Calculated properties

According to DFT-r2SCAN, Sc6Pd2Si (P-62m) has a ΔEf of -0.6 eV/atom.
At the DFT-r2SCAN level, tetragonal Sc₅Ru₄Ge (P4/mmm, no. 123) shows an imaginary dielectric function ε2 (interband only) at 0.5 eV of 51, an imaginary dielectric function ε2 (interband only) at 0.75 eV of 15, an imaginary dielectric function ε2 (interband only) at 1 eV of 12, an imaginary dielectric function ε2 (interband only) at 1.25 eV of 32, an imaginary dielectric function ε2 (interband only) at 1.5 eV of 16 and an imaginary dielectric function ε2 (interband only) at 2 eV of 14.
At the r2SCAN+rVV10 level, P2TeSe6 (R3) shows a 3p orbital population per P atom (occupied states) of 3.0, a 5s orbital population per Te atom (occupied states) of 2.0, a centre of gravity of the occupied Te 5s states with respect to the top of the valence band of -11.41 eV, a 5p orbital population per Te atom (occupied states) of 3.2, a 4p orbital population per Se atom (occupied states) of 4.3 and a centre of gravity of the occupied Se 4p states with respect to the top of the valence band of -2.42 eV.
At the r2SCAN+rVV10 level, triclinic MgCrO₄·5H₂O (P1̄, no. 2) shows a 3d orbital population per Cr atom (occupied states) of 3.9, a centre of gravity of the occupied Cr 3d states with respect to the top of the valence band of -3.28 eV, a 2p orbital population per O atom (occupied states) of 4.9, a centre of gravity of the occupied O 2p states with respect to the top of the valence band of -2.52 eV, a 1s orbital population per H atom (occupied states) of 0.3 and a centre of gravity of the occupied H 1s states with respect to the top of the valence band of -6.33 eV.
At the DFT-r2SCAN level, FeNi14As (P4/mmm) shows a ⟨q_Bader⟩(Fe) of 0.51 e, a ⟨q_Bader⟩(Ni) of -0.02 e and a ⟨q_Bader⟩(As) of -0.18 e.
According to r2SCAN+rVV10, monoclinic Cu₂NiTe₃ (P2₁/m, no. 11) has a spectral width of the hyperbolic regime of 0.00 eV and an average imaginary part of the interband relative permittivity (800–2500 nm) of 32.
According to r2SCAN+U+rVV10, triclinic RbIn₂TiBr₆ (P1̄, no. 2) has an average electron effective mass of 3.90 m_e.
According to DFT-r2SCAN, hexagonal AuSb (P6₃/mmc, no. 194) has an imaginary dielectric function ε2 (interband only) at 0.5 eV of 40, an imaginary dielectric function ε2 (interband only) at 0.75 eV of 40, an imaginary dielectric function ε2 (interband only) at 1 eV of 23, an imaginary dielectric function ε2 (interband only) at 1.25 eV of 16, an imaginary dielectric function ε2 (interband only) at 1.5 eV of 17 and an imaginary dielectric function ε2 (interband only) at 2 eV of 17.
According to r2SCAN+rVV10, monoclinic C₃H₉Al₃NO₁₄P₃ (Cc, no. 9) has an average electron effective mass of 15.00 m_e.
According to r2SCAN+U, Ca2TaMoO6 (P21/m) has a m*h,b of 1.5 m_e, a m* of holes at 9° from the a-axis of 10 m_e and a mh* (9° from c*) of 25 m_e.
According to DFT-r2SCAN, monoclinic Ca₂AuGe (P2₁/m, no. 11) (remark: metallic, and in good metals electrons carry most of the heat) has a bulk modulus divided by modulus of rigidity of 1.88, a compressional wave velocity of 3.88 km/s, a shear wave velocity of 2.16 km/s, a mean acoustic wave velocity of 2.41 km/s, a θD of 245 K and a minimum lattice thermal conductivity of 0.53 W/(m K).
At the DFT-r2SCAN level, ScNiPt2 (I4/mmm) shows a nearest-neighbour bond length d(Ni–Pt) of 2.76 Å and a nearest-neighbour bond length d(Sc–Pt) of 2.76 Å.
At the r2SCAN+rVV10 level, tetragonal Fr₂Rb₅O₂Br₃ (I4/mmm, no. 139) shows a 4p orbital population per Rb atom (occupied states) of 6.0, a centre of gravity of the occupied Rb 4p states with respect to the top of the valence band of -11.59 eV, a 2p orbital population per O atom (occupied states) of 5.5, a centre of gravity of the occupied O 2p states with respect to the top of the valence band of -0.53 eV, a 4p orbital population per Br atom (occupied states) of 5.7 and a centre of gravity of the occupied Br 4p states with respect to the top of the valence band of -3.96 eV.
At the r2SCAN shifted to the HSE06 gap level, monoclinic CsRbBi₂O₄ (C2, no. 5) shows a direct-transition absorption onset at α = 1 × 10⁴ cm⁻¹ of 3.72 eV, a calculated absorption threshold measured from the band-gap energy of 0.46 eV, a direct-transition absorption onset at α = 10 × 10⁴ cm⁻¹ of 4.22 eV, a direct contribution to the absorption coefficient at 589 nm of 0.00 per μm and a photovoltaic efficiency limit of a 0.5 μm film from direct optical transitions of 1.1 %.
According to r2SCAN+rVV10, triclinic KSbH₂Br₈ (P1̄, no. 2) has an electron DOS effective mass of 1.1 m_e, an effective density of states for electrons at T = 300 K of 2.8e+19 cm⁻³, a gap to the next-higher conduction band of 3.80 eV, a valence-band hole effective mass of 3.9 m_e, a hole density-of-states effective mass of 6.2 m_e and an effective density of states in the valence band at 300 K of 3.9e+20 cm⁻³.
According to DFT-r2SCAN, hexagonal Ni₂Co₃S₈ (P6₃mc, no. 186) has a magnetic moment per atom of 0.0 Bohr magnetons per atom.
According to r2SCAN+U, tetragonal FrRa₂Cr₂F₁₁ (I4/mmm, no. 139) has a magnetic moment per atom of 0.0 Bohr magnetons per atom.
According to DFT-r2SCAN, rhombohedral Y₃Ir₂ (R3̄c, no. 167) has a 4d-projected local density of states at the Fermi level per eV per yttrium atom of 0.47 and a 5d-projected local density of states at the Fermi level per eV per iridium atom of 0.16.
According to DFT-r2SCAN, Na2Cu2TiSe4 (C2/m) has a ⟨q_Bader⟩(Na) of 0.87 e, a ⟨q_Bader⟩(Cu) of 0.35 e, a ⟨q_Bader⟩(Ti) of 1.72 e and a ⟨q_Bader⟩(Se) of -1.04 e.
According to DFT-r2SCAN, monoclinic La₃NiIr (C2/m, no. 12) has a nearest-neighbour bond length d(Ni–Ir) of 2.84 Å and a nearest-neighbour bond length d(La–Ir) of 2.88 Å.
At the r2SCAN with spin–orbit coupling level, rhombohedral Cs₂B₁₂Cl₁₂ (cesium dodecachloro-closo-dodecaborate) (R3̄, no. 148) shows a valence-band spin splitting of 0.00 meV, a spin-splitting coefficient αVB of 0.00 eV Å, a magnitude of the conduction-band spin splitting of 0.00 meV and a spin-splitting parameter α of the conduction band of 0.00 eV Å.
At the DFT-r2SCAN level, monoclinic Cs₂Rb₃TlF₆ (C2/m, no. 12) shows a ⟨q_Bader⟩(Cs) of 0.89 e, a ⟨q_Bader⟩(Rb) of 0.88 e, a ⟨q_Bader⟩(Tl) of 0.82 e and a ⟨q_Bader⟩(F) of -0.87 e.
At the r2SCAN+rVV10 level, monoclinic C₁₂H₁₂MnN₁₀O₂ (P2₁/c, no. 14) shows a calculated smallest valence-to-conduction band separation at the same k-point of 1.52 eV.
According to DFT-r2SCAN, tetragonal Mn₆AlSi (P4/mmm, no. 123) has an unscreened intraband plasma energy of 3.49 eV, a lowest-energy plasmon of 17.99 eV, an opaque-surface solar absorptance α_sol of 44 %, a visible transmittance T_vis at a film thickness of 10 nm of 23 % and an average imaginary part of the interband relative permittivity (800–2500 nm) of 34.